Computed values

Crystal  Case  Theory  Remark  out-of-plane differential permittivity averaged over fields from −1 to +1 MV/cm  Induced out-of-plane polarisation at a field of 1 MV/cm, in the stiffer sense [μC/cm²]  Stored energy density at an out-of-plane field of 1 MV/cm in the stiffer direction [J/cm³]
TiO2:Sc (rutile, 2 Sc_Ti + 1 V_O in 8 f.u.)  most stable of the configurations considered, (110) layer coherent with SnO2, sp. gr. Cm, a ≤ b (ideal rutile axes), single domain at 0 K, cell shape and volume fixed  LDA  the same calculation in r2SCAN+rVV10 missed its lab check; for one orientation of the dopants; undoped rutile TiO2 comes out much too soft  27.8  2.28  1.13